Os2 Pb1 Ti1 (Fm-3m) by HISS => polycrystalline longitudinal elastic wave velocity v_l 5.127 km/s, transverse acoustic velocity v_T in polycrystalline form 2.803 km/s, Θ_D (elastic) 370.7 K
In2 O8 Sb1 W1 (Cmmm) by HSE06 hybrid DFT => mean atomic volume 12.3 Å3/atom
As1 Ga3 In1 Sb3 (R3m) by DFT-LDA => near-Fermi-level density of states (DOS, window half-width ≈ 0.2 eV) 0.070 states/eV per atom
Al1 Ca2 Ir2 Si1 (P4mm) by WC => E_f -0.72 eV/atom